First-principles data

BiInS (C2/m, monoclinic), holes by r²SCAN + spin-orbit coupling (remark: The undoped crystal's own electrons and holes change the coefficient by 10 μV/K or more up to 10¹⁹ per cm³ at 600 K and up to 10¹⁹ at 900 K, and the second set's often at heavier doping and lower temperature too. Those values hang on the gap, and on giving electrons and holes the same relaxation time. r2SCAN usually makes a gap too narrow. HSE06 gives these bands a gap of 0.41 eV) => maximum power factor per unit relaxation time (PF/τ) at 300 K 14 ×10¹⁰ W/(m K² s), maximum power factor per unit relaxation time (PF/τ) at 600 K 28 ×10¹⁰ W/(m K² s), maximum power factor per unit relaxation time (PF/τ) at 900 K 37 ×10¹⁰ W/(m K² s)